DFT results

According to harmonic transition-state theory on rev-vdW-DF2, the reaction SiHOCH(CH2N(CH3)2)(CH3)* → dmap* + SiH* on Ni(111) (dmap: 1-dimethylamino-2-propoxide) (remark: this method missed its lab check on barriers) has a log10 of the forward rate constant in s⁻¹ (200 °C) of 2.9, a log10 of the forward rate constant in s⁻¹ (300 °C) of 4.7, a log10 of the forward rate constant in s⁻¹ (400 °C) of 5.9 and a log10 of the backward rate constant in s⁻¹ (300 °C, per site at unit coverages) of 6.7.
At the DFT (PBEsol) level, Cu replacing Si at the (011) twin boundary in NiSi with the MnP structure (one solute atom per 0.66 nm²) (remark: not checked against measurements) shows a Rice-Wang change in the work of separation per solute atom (negative if embrittling) (solute at its most stable site on either fracture surface) of -0.16 eV.
At the HSE06-D3(BJ)//r2SCAN+rVV10 level, the etch step (*N)3SiF + CHF3(g) → (*N)2SiF2 + *N(CHF2) (CHF3 breaking the Si-N back bond) on amorphous Si₃N₄ with 4.3 × 10¹⁴ F/cm² and 4.3 × 10¹⁴ NH/cm² (at the Si that starts bonded to F at 1.58, N at 1.73, N at 1.77 and N at 1.80 Å, whose 1.73 Å bond breaks, 1.16 nm² cell) (remark: not checked against measurements; one patch of a glass that a learned potential made; one site of one small amorphous model; the surface is metastable, as it has a lower form) shows an adsorption energy before reaction (negative if bound) of -0.28 eV and a reaction energy (from the separated reactants to the product, at the best site found) of -0.81 eV.
According to r2SCAN on r2SCAN+rVV10 geometries, one Kr atom in a-SiOCN containing 11 at.% H (Si₄₀O₄₀N₁₈C₁₀H₁₄ cell) (at one cell's bottleneck, in a ring of 7 Si, 2 N and 5 O atoms, centred 1.83 Å from the nearest atom of the undisturbed glass, closest contact Kr to O 2.57 Å) (remark: not checked against measurements; the glass is a bond-switching model) has a barrier to permeation (highest point of the easiest path through the glass, relative to the free gas) of 3.76 eV and a barrier to diffusion (highest point of the easiest path through the glass, relative to the lowest site) of 3.87 eV.
At the RPBE//r2SCAN+rVV10 level, the reaction OH* → O* + H* (decomposition of an adsorbed fragment; the group's H moves to a surface Si atom that is two bonds from its site, and its O atom bonds to a surface Si atom that is bonded to its site) at the two atoms of one dimer (Si-OH and Si-H) on clean Si(001)-(2×1) apart from the reaction site (2.36 nm² cell) (remark: not checked against measurements) shows a reaction energy of 0.29 eV and a reaction energy (to the product, at the best site found) of -0.42 eV.
At the r2SCAN-D4/SMD//B3LYP-D4 with no outer waters level, the aqueous conversion of [CoF5(H2O)]²⁻ (octahedral, singlet) to [CoF5(H2O)]²⁻ (octahedral, quintet) (remark: not checked against measurements; a species may have a lower form) shows a standard Gibbs energy change at 25 °C of -18.1 kJ/mol.
At the r2SCAN on r2SCAN+rVV10 geometries level, a free-standing (100) film of 8 cation layers cut from tetragonal (P42/nmc) HfO2 (indexed on a 3.6 × 3.6 × 5.2 Å cell, with 2 H2O taken up on each face per 37 Å² cell) (remark: not checked against measurements; sensitive to the arrangement of H) shows a magnitude of the difference between its faces' vacuum levels of 0.01 eV.
According to r2SCAN meta-GGA, C on Al's site next to N on O's site in alpha-Al2O3 (space group R-3c) (charge -2) (remark: such values missed their lab check) has an initial-state O 1s binding-energy shift from the perfect crystal (one atom 2.9 Å from the defect's centre) of -0.55 eV, an initial-state O 1s binding-energy shift from the perfect crystal (mean over 2 atoms 3.1 Å from the defect's centre) of -0.53 eV, an initial-state O 1s binding-energy shift from the perfect crystal (one atom 3.4 Å from the defect's centre) of -2.01 eV and an initial-state O 1s binding-energy shift from the perfect crystal (one atom 5.1 Å from the defect's centre) of -1.11 eV.
According to r2SCAN+rVV10, SiH3(NMe2) adsorbed on W(110), with half a layer of O in threefold hollows (2×1) (coverage 0.88 per nm², intact) (remark: partly dissociated, with a bond stretched by over 18%; at best metastable, as a reacted form is lower in r2SCAN+rVV10) has a net Bader charge on the adsorbate of -0.25 e and a work function change on adsorption of -0.75 eV.
At the rev-vdW-DF2 level, an adlayer of acac on Ru/Si-terminated CsCl-type RuSi(110) (1.7 nm² cell, acac: acetylacetonate) (remark: not checked against measurements) shows a mean formation energy per adsorbate (4.1 per nm², against CH4(g), H2O(g) and H2(g)) of 5.06 eV.
According to r2SCAN+rVV10, atomic Cl on AlN(0001) with three NH₂ and one NH₃ per four top Al atoms (coverage 1.00 per nm²) (remark: the slab has an unscreened polarization field) has a shortest bond from adsorbate Cl to surface N of 2.51 Å and a shortest hydrogen bond (N-H···Cl, from the surface's H to the acceptor) of 2.20 Å.
At the r2SCAN meta-GGA level, an O atom (bonded to 3 In and 1 Zn at 1.96 to 2.22 Å) in non-crystalline In–Ga–Zn oxide with [In]:[Ga]:[Zn] = 4:2:3 (defect-free, quenched sample 6) (remark: such values missed their lab check; a learned potential made the glass) shows a quadrupole coupling C_Q of ¹⁷O of 2.16 MHz and a field-gradient asymmetry η of 0.27.
According to rev-vdW-DF2, Os substitutional at the Mo site of freestanding single-layer 2H-MoSe₂ (remark: such values missed their lab check) has a transition level above valence band (+2/+1) of -0.11 eV, a transition level below conduction band (+2/+1) of 1.60 eV, a transition level relative to the vacuum level (+2/+1) of -5.64 eV, a transition level above valence band (+1/0) of 0.54 eV, a transition level below conduction band (+1/0) of 0.95 eV and a transition level relative to the vacuum level (+1/0) of -4.99 eV.
According to PBE0-D3(BJ)//ωB97X-D3(BJ), the gas-phase dissociation Se(OEt)2 → Se(OEt) + OEt (remark: not checked against measurements; a structure keeps a stray imaginary mode) has a bond dissociation energy at 0 K of 2.25 eV.
According to rev-vdW-DF2, SiH2N(C(CH3)(NCH3))(CH3) adsorbed on Si-terminated MnP-type RhSi(011) (axes b < a < c) (remark: this method missed its lab check) has a formation energy (against CH4(g), NH3(g), SiH4(g) and H2(g)) of 1.50 eV.
At the r2SCAN+rVV10 level, ZrCl4 adsorbed on bare Cu2O(111) (coverage 0.81 per nm², intact) (remark: partly dissociated, with a bond stretched by over 18%; the gap nearly closes, so it's sensitive to the cell and method; a bond of the surface opens) shows a shortest bond from adsorbate Cl to surface Cu of 2.13 Å, a shortest bond from adsorbate Zr to surface O of 1.87 Å and a largest change in Zr-Cl bond length on adsorption of 0.613 Å.
According to DD-r2SCAN + one-dimensional multiphonon theory with HSE06 coupling, interstitial H in HfSiO4 (space group I41/amd) (net spin 1 μB at charge 0 and 0 μB at charge -1) (remark: one charge is never the lowest (negative U); one vibration describes it poorly; other routes probably dominate; such values missed their lab check badly, and real capture can be far faster) has a direct multiphonon capture cross-section at 300 K (hole capture at charge -1) of 2.3e-21 cm².
At the r2SCAN+rVV10 level, La-doped polar orthorhombic (Pca2_1) ZrO₂ with La on 6.25% of cation sites, compensating vacancies on 1.56% and uncompensated vacancies on 3.12% of the O sites (stress-free, one quasi-random Zr30La2O61 cell) (remark: not checked against measurements; the gap is narrow, which makes responses unsure) shows a mean static permittivity (at fixed strain) of 26.8, a mean optical permittivity of 5.87, a static permittivity along the long axis a (at fixed strain) of 22.4, a static permittivity along b (at fixed strain) of 27.5 and a static permittivity along the polar axis c (at fixed strain) of 30.5.
According to RPBE//rev-vdW-DF2, the reaction AlH2(Me-amd)* → AlH(Me-amd)* + H* on Ir(111) (Me-amd: N,N'-dimethylacetamidinate) (remark: this method puts whole depositions too far uphill; a bond is so stretched that an adsorbate may be little more than its pieces) has a reaction energy (each species adsorbed separately) of 0.02 eV.
According to r2SCAN meta-GGA, interstitial hydrogen paired with a carbon dopant on an oxygen site (Hᵢ–C_O) in beta-gallium(III) oxide (space group C2/m, No. 12) (charge -1, at a 3-fold site of O, Cs symmetry, local vibrational mode: the 3rd highest of 4, a bend or wag of H across its bond to C) has a harmonic wavenumber of 877 cm-1 and a harmonic wavenumber (¹³C in place of ¹²C at the defect's C) of 874 cm-1.
At the DFT-LDA level, layered hexagonal (held flat) GaN with Gd on 16.7% of the cation sites (clamped to the wurtzite phase's (0001) plane at -3% biaxial strain, one quasi-random Ga40Gd8N48 cell) (remark: not checked against measurements) shows a lattice constant a of 3.164 Å and a lattice constant c of 5.883 Å.
At the r2SCAN with semicore states level, an O atom (bonded to 2 In, 2 Ga and 1 Zn at 1.90 to 2.37 Å) in non-crystalline In–Ga–Zn oxide with [In]:[Ga]:[Zn] = 2:2:1 (defect-free, quenched sample 3) (remark: such values missed their lab check; a learned potential made the glass) shows a quadrupole coupling C_Q of ¹⁷O of -2.39 MHz.
According to HSE06 on r2SCAN geometries, an In atom (bonded to 6 O; 3.02 Å from the defect) at interstitial H (charge -1; as H on metal; nearest metals In at 1.8 Å, In at 2.0 Å, In at 2.9 Å, In at 2.9 Å and In at 3.0 Å) in amorphous oxide of In and Zn in the atomic ratio 1:1 (remark: such values missed their lab check, which had only other elements; a learned potential made the glass; usually not the lowest form at this charge) has a quadrupole coupling C_Q of ¹¹⁵In of -209 MHz.
At the HISS level, an O vacancy with added 2 H near the interface of amorphous Al2O3 on amorphous InGaZn4O7 (0.2 Å into the amorphous InGaZn4O7 from interface 2) (remark: one site in one model; shallow levels aren't counted; the passivant doesn't stay bonded at the defect; includes a wider rearrangement of the stack) shows a stable charge with the Fermi level at the VBM of amorphous InGaZn4O7 of 4 e and a stable charge with the Fermi level at the CBM of amorphous InGaZn4O7 of 2 e.
According to ωB97M-V//ωB97X-D3(BJ), Ta(SH)(g) dissociating to Ta(g) and SH(g) (remark: not checked against measurements; a ground state's spin is unsure; an atom's spin-orbit lowering may be too small) has a bond dissociation energy at 0 K of 3.19 eV.
According to r2SCAN meta-GGA, C40 niobium disilicide (r2SCAN structure) has a mean Fermi velocity of 4.91 ×10⁵ m/s.
According to HSE06 hybrid DFT, a dangling bond on an N atom bonded to three Ga, near SiO₂/polar-GaN interfaces (0.8 Å into the GaN from interface 2, the N face, (000-1), of GaN against SiO2, total charge +1, reaction: N-H + H on an anion → bare N + H2) (remark: one path at one site in one model; not checked against measurements) has an energy of the initial state relative to the neutral dangling bond alone, H2 in the gas and a hole at the valence edge of GaN of -4.92 eV.
According to ωB97M-V//PBE0-D3(BJ), the gas-phase reaction CoCp2 → Co + [CH]1[CH][CH][CH]([CH]2[CH][CH][CH][CH]2)[CH]1 (remark: not checked against measurements; unsure, as CCSD(T) disagrees; a ground state's spin is unsure) has a reaction enthalpy at 298 K of 382.0 kJ/mol.
At the HSE06 ΔSCF level, a Si atom (bonded to 4 O at 1.58 to 1.75 Å; 2.3 Å from the defect's centre; 2.5 Å into the amorphous SiO2 from the interface) at interstitial H (charge +1; 1.2 Å into the amorphous SiO2 from the interface) in a stack of Si(111)–SiO₂ interface (remark: atoms' shifts narrowly missed their lab check; one small model of the interface; a lower structure may be missing; the frozen core made Si's shifts 12% too large in test molecules; includes this model's interface dipole) shows a core-level Si 2p binding-energy shift (relative to the mean line inside the Si without the defect) of 4.91 eV.
According to r2SCAN+rVV10, ZrO₂ (polar orthorhombic, No. 29) doped with Al and V on 9.38% and 9.38% of the cation sites respectively (stress-free, one quasi-random Zr26Al3V3O64 cell, uniform polarization reversal through the tetragonal structure) (remark: not checked against measurements; the polar phase is strongly distorted; the tetragonal structure is distorted; the reversed state isn't stable) has a barrier to reach the tetragonal phase of 4.6 meV per formula unit.
At the ωB97X-D3(BJ) level, the transition state of the gas-phase reaction Hf(CH3O)3Cp + SiF(OH)(OSiH3)2 → Hf(OSiF(OSiH3)2)(CH3O)2Cp + CH3OH (singlet path; second reactant: a molecular model of a silanol beside a fluoride; surface modeled: silica) shows a magnitude of the imaginary frequency of 670 cm-1 and a total Hirshfeld charge on the first reactant's atoms of 0.13 e.
According to r2SCAN meta-GGA, a Ga atom (neighbours O at 1.82, 1.83, 1.84 and 1.93 Å; nearest metal Ga at 3.09 Å) in amorphous In-Ga-Zn oxide (In:Ga:Zn = 1:3:2) (defect-free, quenched sample 5) (remark: not checked against measurements; a learned potential made the glass) has an initial-state Ga 1s binding-energy shift (relative to its element's mean in the defect-free film) of -0.15 eV.